First-principles data

the process SiH(CF3)(g) + e⁻ → Si(CF3)(g) + H⁺(g) + 2e⁻ was studied in ωB97M-V//ωB97X-D3(BJ) (remark: not checked against measurements), where its thermodynamic threshold (T = 0 K) equals 16.76 eV.

An ordered monolayer of the carboxylic acid C13H10O2 (R-COOH → RCOO* + H*, R = biphenyl-4-yl, H* on a surface anion) on TiO2 (anatase, (101) surface, no adsorbates) (areal density 2.58 nm⁻², 1-molecule supercell) was studied in rev-vdW-DF2 (remark: not checked against measurements), where its per-molecule reaction energy ΔE_r (from the uncoated surface and gaseous reactant, ΔE_r < 0 favorable) equals -1.78 eV and its SAM formation energy per area vs the unfunctionalized surface and gas-phase precursor (favorable when negative) equals -4.6 eV/nm².

N_O in amorphous In-Ga-Zn-O (In:Ga:Zn = 1:1:4) (charge -1, as a nitride ion, with N bonded to Ga at 1.84 Å, Ga at 1.85 Å, Zn at 1.94 Å, Zn at 2.09 Å) was studied in r²SCAN (remark: a learned potential made the glass), where its highest harmonic vibrational frequency of the defect atoms (host fixed) equals 768 cm⁻¹ and its net charge on that N (Bader partitioning) equals -1.62 e.

Within r²SCAN+rVV10, a 3-atom W cluster on α-cristobalite SiO2(101) with 4.9 single silanols per nm² (lowest heaped or upright form) is found to have a d_min(W-W) in the cluster of 2.22 Å, a distance to the nearest surface O atom of 2.24 Å, a q_B(cluster) of 0.17 e, a net spin magnetisation of the cluster by Hirshfeld partitioning of 0.0 μ_B and an adhesion energy relative to the free cluster frozen in its supported geometry (positive = bound) of 1.78 eV.